DFT results

SnPbSc2O6 [#123] by GGA-PBEsol -> volume per atom 14 Å³/atom
TaTe2 [#166] by LDA -> DOS near EF (about ±0.2 eV) 0.635 states/eV per atom, mean carrier speed at the Fermi energy 5.015 10⁵ m/s
C, two-dimensional crystal, -1.2% biaxial strain in its plane by GFN1-xTB (tight binding) -> E(ε) − E(0) 11.71 meV/atom, mean normal membrane stress (tension positive) -6.159 N/m
Ga4Sb3As [Amm2], at 1.5 GPa by HSEsol -> calculated Eg 0.2 eV; vs experimental value: GaAs0.25Sb0.75 (alloy, F-43m) at ambient pressure: band gap 0.68 eV (polycrystal, 300 K, optical)